When BaAl4Sb2O12 in I4/m, No. 87 (temperature: 600 K) is calculated with r2SCAN, the lattice component of thermal conductivity (κl) is 4.1 W/m·K, the κ_lat without phonon-isotope scattering is 4.1 W/m·K, the κ_lat (grain size 100 nm) is 3.2 W/m·K, the lattice heat diffusivity is 1.2 mm²/s, the constant-volume heat capacity is 3.30 MJ/(m³ K) and the specific-heat-weighted anharmonic phonon linewidth in percent of frequency is 2.0.